compound & symmetry & system & functional & result & measured \\
\hline
rhombohedral iridium(III) fluoride (IrF$_{3}$) & #167 & no spin & r²SCAN & ρ$_{calc}$ 8.56 g/cm³; E$_{coh}$ 3.97 eV per atom & - \\
tetragonal LaLu$_{4}$S$_{5}$ (lanthanum lutetium sulfide) & #139 & no spin & r²SCAN & formation energy per atom -2.08 eV per atom & - \\
rhombohedral La$_{2}$TeI$_{2}$ & #166 & - & isotropic Eliashberg theory in PBEsol & isotropic Eliashberg T$_{c}$ 0.1 K & - \\
triclinic Hf$_{4}$Nb$_{2}$O$_{13}$ (hafnium niobium oxide) & #1 & - & r2SCAN+rVV10 & magnetization M 0.00 μB per atom & - \\
monoclinic manganic fluoride (MnF$_{3}$) & #15 & element: Mn & r2SCAN+U+V (U and V by linear response) & highest r2SCAN+U+V on-site magnetic moment 3.33 μ_B & - \\
orthorhombic K$_{2}$PdSe$_{2}$ (potassium palladium selenide) & #71 & - & HSEsol & volume 26.3 Å^3/atom & - \\
double perovskite Ca$_{2}$CrOsO$_{6}$ & - & - & r2SCAN+U & ρ$_{calc}$ 6.23 g/cm³ & - \\
monoclinic La$_{4}$BiO$_{4}$I & #12 & - & r2SCAN+rVV10 & formation energy per atom -3.12 eV per atom & - \\
monoclinic MnHPO$_{4}$ & #15 & - & r2SCAN+U & magnetization M 0.00 μB per atom & - \\
orthorhombic lithium metatitanate (Li$_{2}$TiO$_{3}$) & #71 & - & r²SCAN & theoretical energy gap 2.56 eV & - \\
cubic antimony sesquioxide (Sb$_{2}$O$_{3}$) & #227 & - & DD-RSH-CAM with spin-orbit coupling & theoretical energy gap 5.16 eV & band gap 4.2 eV (senarmontite) \\
orthorhombic TiVSi (titanium vanadium silicide) & #62 & - & PBE & ρ$_{calc}$ 4.85 g/cm³; formation energy with respect to competing phases -3 meV atom⁻¹; E$_{coh}$ 5.75 eV per atom; density of states at the Fermi level 0.67 per eV per atom & - \\
orthorhombic SrSeS & #46 & - & r2SCAN+rVV10 & volume 25.5 Å^3/atom & - \\
monoclinic SrCaCu$_{4}$S$_{4}$ (strontium calcium copper sulfide) & #10 & - & DD-r2SCANH with spin-orbit coupling & smallest vertical gap relative to the band gap E$_{g}$, both from DD-r2SCANH 0.00 eV & - \\
Ti2NbMo & Fm-3m & - & PBE & rigidity modulus 9 GPa; Young's modulus E 25 GPa & - \\
rhombohedral Li$_{2}$HfTeO$_{6}$ & #146 & - & r²SCAN & clamped-ion permittivity ε$_{∞}$ computed with the r2SCAN functional 3.83 & - \\